DFT results

r2SCAN with spin–orbit coupling run on jarandolite (CaB3O4(OH)3) finished: hole-band spin splitting = 0.00 meV, linear-in-k valence-band spin-splitting parameter = 0.00 eV Å, spin splitting ΔCB = 0.00 meV, spin-splitting strength α in the conduction band = 0.00 eV Å
r2SCAN with spin–orbit coupling run on orthorhombic Tl2TeS3 (Pnma) finished: hole-band spin splitting = 0.00 meV, linear-in-k valence-band spin-splitting parameter = 0.00 eV Å, spin splitting ΔCB = 0.00 meV, spin-splitting strength α in the conduction band = 0.00 eV Å
r2SCAN with spin–orbit coupling run on monoclinic C5H11NO2S (C2/c) finished: hole-band spin splitting = 0.00 meV, linear-in-k valence-band spin-splitting parameter = 0.00 eV Å, spin splitting ΔCB = 0.00 meV, spin-splitting strength α in the conduction band = 0.00 eV Å
r2SCAN with spin–orbit coupling run on rhombohedral C6H9AsO6 (R3c) finished: hole-band spin splitting = 0.00 meV, spin splitting ΔCB = 0.00 meV
r2SCAN with spin–orbit coupling run on monoclinic C8H16N2O2 (P2_1/c) finished: hole-band spin splitting = 0.00 meV, linear-in-k valence-band spin-splitting parameter = 0.00 eV Å, spin splitting ΔCB = 0.00 meV, spin-splitting strength α in the conduction band = 0.00 eV Å
r2SCAN with spin–orbit coupling run on tetragonal Li3TaO4 (I4/mmm) finished: hole-band spin splitting = 0.00 meV, linear-in-k valence-band spin-splitting parameter = 0.00 eV Å, spin splitting ΔCB = 0.00 meV, spin-splitting strength α in the conduction band = 0.00 eV Å
r2SCAN with spin–orbit coupling run on tetragonal Ca4PS2Cl (I4/mmm) finished: hole-band spin splitting = 0.00 meV, linear-in-k valence-band spin-splitting parameter = 0.00 eV Å, spin splitting ΔCB = 0.00 meV, spin-splitting strength α in the conduction band = 0.00 eV Å
r2SCAN with spin–orbit coupling run on orthorhombic C4H7AgN2O3 (C222_1) finished: hole-band spin splitting = 0.00 meV, spin splitting ΔCB = 2 meV
r2SCAN with spin–orbit coupling run on monoclinic BaSrCa2Te4 (P2/m) finished: hole-band spin splitting = 0.00 meV, linear-in-k valence-band spin-splitting parameter = 0.00 eV Å, spin splitting ΔCB = 0.00 meV, spin-splitting strength α in the conduction band = 0.00 eV Å
r2SCAN with spin–orbit coupling run on trigonal Y6ZnSi2S14 (P3) finished: hole-band spin splitting = 29 meV, spin splitting ΔCB = 0.00 meV
r2SCAN with spin–orbit coupling run on trigonal HgGaSCl (P3m1) finished: hole-band spin splitting = 4 meV, spin splitting ΔCB = 0.00 meV
r2SCAN with spin–orbit coupling run on orthorhombic KH2Br (Pmmn) finished: hole-band spin splitting = 0.00 meV, linear-in-k valence-band spin-splitting parameter = 0.00 eV Å, spin splitting ΔCB = 0.00 meV, spin-splitting strength α in the conduction band = 0.00 eV Å
r2SCAN with spin–orbit coupling run on Ge7Si9 (P1) finished: hole-band spin splitting = 0.00 meV, spin splitting ΔCB = 1 meV
r2SCAN with spin–orbit coupling run on tetragonal In2TeO6 (P4_2/mnm) finished: hole-band spin splitting = 0.00 meV, linear-in-k valence-band spin-splitting parameter = 0.00 eV Å, spin splitting ΔCB = 0.00 meV, spin-splitting strength α in the conduction band = 0.00 eV Å
r2SCAN with spin–orbit coupling run on tetragonal Na2TiWO6 (P4mm) finished: hole-band spin splitting = 0.00 meV, spin splitting ΔCB = 0.00 meV
r2SCAN with spin–orbit coupling run on monoclinic PSe (C2/m) finished: hole-band spin splitting = 0.00 meV, linear-in-k valence-band spin-splitting parameter = 0.00 eV Å, spin splitting ΔCB = 0.00 meV, spin-splitting strength α in the conduction band = 0.00 eV Å
r2SCAN with spin–orbit coupling run on monoclinic CdZnO2 (Pc) finished: hole-band spin splitting = 1 meV, spin splitting ΔCB = 0.00 meV
r2SCAN with spin–orbit coupling run on hexagonal Y3AgSnS7 (P6_3) finished: hole-band spin splitting = 0.00 meV, spin splitting ΔCB = 1 meV
r2SCAN with spin–orbit coupling run on monoclinic MgH4C4O6 (C2/c) finished: hole-band spin splitting = 0.00 meV, linear-in-k valence-band spin-splitting parameter = 0.00 eV Å, spin splitting ΔCB = 0.00 meV, spin-splitting strength α in the conduction band = 0.00 eV Å
r2SCAN with spin–orbit coupling run on monoclinic Rb2CdThSe4 (P2/m) finished: hole-band spin splitting = 0.00 meV, linear-in-k valence-band spin-splitting parameter = 0.00 eV Å, spin splitting ΔCB = 0.00 meV, spin-splitting strength α in the conduction band = 0.00 eV Å
r2SCAN with spin–orbit coupling run on monoclinic C16H13BrN2O3 (Cc) finished: hole-band spin splitting = 3 meV, spin splitting ΔCB = 0.00 meV
r2SCAN with spin–orbit coupling run on tetragonal SrGa2S4 (I422) finished: hole-band spin splitting = 1 meV, spin splitting ΔCB = 0.00 meV
r2SCAN with spin–orbit coupling run on monoclinic AgS2Cl (C2/m) finished: hole-band spin splitting = 0.00 meV, linear-in-k valence-band spin-splitting parameter = 0.00 eV Å, spin splitting ΔCB = 0.00 meV, spin-splitting strength α in the conduction band = 0.00 eV Å
r2SCAN with spin–orbit coupling run on orthorhombic YCuSnSe2S (Cmcm) finished: hole-band spin splitting = 0.00 meV, linear-in-k valence-band spin-splitting parameter = 0.00 eV Å, spin splitting ΔCB = 0.00 meV, spin-splitting strength α in the conduction band = 0.00 eV Å
r2SCAN with spin–orbit coupling run on cubic ZrV2O7 (Pa-3) finished: hole-band spin splitting = 0.00 meV, linear-in-k valence-band spin-splitting parameter = 0.00 eV Å, conduction-band split-off energy = 0.001 eV, spin splitting ΔCB = 0.00 meV, spin-splitting strength α in the conduction band = 0.00 eV Å
r2SCAN with spin–orbit coupling run on triclinic C3H9AsN6O4 (P-1) finished: hole-band spin splitting = 0.00 meV, linear-in-k valence-band spin-splitting parameter = 0.00 eV Å, spin splitting ΔCB = 0.00 meV, spin-splitting strength α in the conduction band = 0.00 eV Å
r2SCAN with spin–orbit coupling run on K6CdF8 (Fm-3m) finished: hole-band spin splitting = 0.00 meV, linear-in-k valence-band spin-splitting parameter = 0.00 eV Å, spin splitting ΔCB = 0.00 meV, spin-splitting strength α in the conduction band = 0.00 eV Å
r2SCAN with spin–orbit coupling run on tetragonal KAg2SbS4 (I-42m) finished: hole-band spin splitting = 0.00 meV, spin splitting ΔCB = 0.00 meV
r2SCAN with spin–orbit coupling run on monoclinic Al(OH)2I·2H2O (C2/c) finished: hole-band spin splitting = 0.00 meV, linear-in-k valence-band spin-splitting parameter = 0.00 eV Å, spin splitting ΔCB = 0.00 meV, spin-splitting strength α in the conduction band = 0.00 eV Å
r2SCAN with spin–orbit coupling run on rhombohedral Sr4CeTh3P8 (R-3m) finished: hole-band spin splitting = 0.00 meV, linear-in-k valence-band spin-splitting parameter = 0.00 eV Å, spin splitting ΔCB = 0.00 meV, spin-splitting strength α in the conduction band = 0.00 eV Å
r2SCAN with spin–orbit coupling run on monoclinic RbK3Mg2Sn2 (Pm) finished: hole-band spin splitting = 0.00 meV, spin splitting ΔCB = 1 meV
r2SCAN with spin–orbit coupling run on triclinic RaGa2GeS6 (P1) finished: hole-band spin splitting = 0.00 meV, spin splitting ΔCB = 5 meV